Calculated properties

According to r2SCAN+SOC + Boltzmann transport with a constant mean free path, ZrNiSb in Pnma (r2SCAN structure, axes b < a < c) (remark: the same calculation in r2SCAN missed its lab check) has a Hall carrier concentration nH at 295 K (from the magnitude of the mean RH) of 1.74 ×10²² cm⁻³ and a Hall mobility μH at 295 K per nanometer of mean free path of 1.66 cm² V⁻¹ s⁻¹.